Task: estimate the AFQMC on cohesion (with the RPA's size correction) result for β-diboron trioxide.
Answer: cohesive energy from auxiliary-field quantum Monte Carlo 6.65 eV/atom and correlation share of E_coh 27 %
In experiments on B2O3 (phase not stated), the cohesive energy is 6.467 eV per atom (heats of formation).